WTaAl10 (P312) / WC / cell volume per atom: 16 Å3/atom
CuAl2BiSe2 (I-4m2) / M05-2X / calculated VBM–CBM gap: 2.8 eV
InCu2Sb (R-3m) / DFT (r2SCAN) / cell volume per atom: 19 Å3/atom
B5N2Sb2As (Cm) / DFT (r2SCAN) / cell volume per atom: 12 Å3/atom